1. MgAg2SiS4 [I-4]: HISS elastic modulus C13 54.17 GPa, elastic modulus C33 77.74 GPa, elastic modulus C44 25.26 GPa, ν_VRH 0.358, vL (polycrystal) 4.823 km/s, transverse acoustic velocity vT in polycrystalline form 2.268 km/s
2. MoPt2Se4Te2 [P-3m1]: rVV10 elastic modulus C13 34.41 GPa, elastic modulus C33 55.98 GPa, elastic modulus C44 22.22 GPa, largest on-site spin moment 2.073 Bohr magnetons, ν_VRH 0.291
3. NaLi2AcP2 [P-3m1, #164]: LDA elastic modulus C13 28.86 GPa, elastic modulus C33 107.0 GPa, elastic modulus C44 49.44 GPa, ν_VRH 0.190, vL (polycrystal) 4.987 km/s, transverse acoustic velocity vT in polycrystalline form 3.086 km/s
4. ScGaAl [P-6m2, #187]: PBEsol elastic modulus C13 55.60 GPa, elastic modulus C33 132.5 GPa, elastic modulus C44 82.19 GPa, direction-averaged Drude plasma frequency 4.559 eV, intraband plasma energy for polarisation parallel to the basal plane 3.733 eV, Drude plasma frequency for light polarized along c 5.871 eV